DFT results

compound, system, theory, remark, distance between the attacked P and the leaving O [Å], d(P–Br) between the attacked atom and the Br from the molecule [Å], separation between the incoming molecule's Br and the transferred H [Å], distance of the transferred hydrogen atom from the leaving oxygen atom [Å]
BPSG oxide with atomic ratios B/Si = 3/14 and P/Si = 2/14 (simulation cell Si28B6P4O75), "reaction P-O + HBr → P-Br + H-O of one molecule with one P-O bond, at one 1.56 Å bond picked for a low transition state, with the attacked P bonded to 4 O, and the leaving O to 1 B and 1 P at an angle of 110° to the bond, with the molecule beside it, before it reacts", r2SCAN+rVV10, the glass is a bond-switching model; other bonds change too; the molecule is no longer intact at the start, 1.50, 3.84, 1.72, 1.11